Computed values

We ran DFT-PBEsol on interstitial H at the Σ7 (321)[-111] symmetric tilt grain boundary in CsCl-type RuAl (solute concentration at the boundary of 1 atom/1.00 nm²) (remark: not checked against measurements) and found that its segregation energy from an interstitial site in bulk RuAl (negative if bound) (most stable site) is -0.42 eV.